Simulation summary

Q: What does ωB97M-V//r2SCAN+rVV10 give for Mo(CO)6 adsorbed on Si₀.₅Ge₀.₅(100) terminated with OH on the Si atom and H on the Ge atom of every dimer, on alternate sides of the row (1.22 nm² cell) (remark: not checked against measurements; one random arrangement of the alloy)?
A: The molecular adsorption energy (negative if bound) is -0.68 eV.

Task: estimate the HSE06-D3(BJ)//r2SCAN+rVV10 result for the reaction O-H* + Hf(NEtMe)4 → O-Hf(NEtMe)3* + HNEtMe (Hf(NEtMe)4 = tetrakis(ethylmethylamido)hafnium) on OH-covered m-HfO₂(1̄11) (terminal hydroxyls: 2.3 nm⁻², bridging hydroxyls: 2.3 nm⁻²) (1.31 nm² cell) (remark: r2SCAN+rVV10 missed its lab check on barriers).
Answer: activation barrier (from the adsorbed state) 0.23 eV and transition-state energy (relative to the separated reactants) -2.40 eV

Task: estimate the rev-vdW-DF2//r2SCAN+rVV10 result for the reaction [C4H9S]* + MoCl5 → Cl* + [C4H9S]MoCl4 at a full inhibitor layer of butanethiol (bound by BuSH → C4H9S* + H*; 3.6 per nm²) on bare CoSi2(111), ending in a Si-Co-Si trilayer (1.10 nm² cell) (remark: not checked against measurements).
Answer: transition-state energy (relative to the separated reactants) 0.40 eV

Q: What does optB88-vdW//r2SCAN+rVV10 give for the reaction RuCpEt(CO)2 → RuC9H10O2* (in which its C bonds to the surface's N; RuCpEt(CO)2 = dicarbonyl(cyclopentadienyl)(ethyl)ruthenium) on bare TiN(100) (1.16 nm² cell) (remark: not checked against measurements)?
A: The reaction energy (from the separated reactants to the adsorbed products) is -1.20 eV.

Q: What does transition-state theory on rev-vdW-DF2//r2SCAN+rVV10 give for the reaction Mo(C6H6)(C6H6·H)* + H2 → MoH(C6H6)* + C6H6·H2 on methylated amorphous SiO2 (a model of SiOCH), with 2.8 Si-CH3 and 1.4 OH per nm², carrying the product of O-H* + Mo(C6H6)2 → O-Mo(C6H6)(C6H6·H)* (1.45 nm² cell, gas at 10 Pa) (remark: not checked against measurements; a lower path may exist; one patch of a glass that a learned potential made; the slab may have a lower form; with estimated vibrations)?
A: The log10 of the rate constant of the reaction from the adsorbed state in s⁻¹ (250 °C) is 1.9.

Q: What does optB88-vdW//r2SCAN+rVV10 give for the reaction Ru(EtCp)2 → C14H17Ru* + H* (by C-H scission, on the surface's metal atoms; Ru(EtCp)2 = bis(ethylcyclopentadienyl)ruthenium) at a full inhibitor layer of aniline (bound by aniline → C6H6N* + ½ H2; 3.5 per nm²), less one molecule per cell, on W(110), with half a layer of O in threefold hollows (2×1) (1.70 nm² cell) (remark: not checked against measurements)?
A: The transition-state energy (relative to the separated reactants) is 0.08 eV, the activation barrier (from the adsorbed state) is 1.46 eV, the shift of the transition-state energy by the inhibitor (inhibited less uninhibited surface, each at its best site) is 0.48 eV and the reaction energy (from the separated reactants to the adsorbed products) is -0.86 eV.

Task: estimate the optB88-vdW//r2SCAN+rVV10 result for the reaction HfCl4 → HfCl3* + Cl* at a full inhibitor layer of p-toluidine (bound by toluidine → C7H8N* + ½ H2; 1.9 per nm²), less one molecule per cell, on bare Ru(0001) (1.57 nm² cell) (remark: not checked against measurements).
Answer: transition-state energy (relative to the separated reactants) -2.61 eV, activation barrier (from the adsorbed state) 0.04 eV, shift of the transition-state energy by the inhibitor (inhibited less uninhibited surface, each at its best site) -0.36 eV and reaction energy (from the separated reactants to the adsorbed products) -2.98 eV

Q: What does optB88-vdW//r2SCAN+rVV10 give for the reaction AlH3(NMe3) → AlH3* + NMe3* (AlH3(NMe3) = trihydrido(trimethylamine)aluminium) at a full inhibitor layer of butanethiol (bound by BuSH → C4H9S* + ½ H2; 6.1 per nm²), less one molecule per cell, on clean Cu(111) surface (1.48 nm² cell) (remark: not checked against measurements; a higher saddle may lie on the way; the top may be a constrained point on the way into the layer)?
A: The transition-state energy (relative to the separated reactants) is -0.30 eV and the shift of the transition-state energy by the inhibitor (inhibited less uninhibited surface, each at its best site) is 0.44 eV.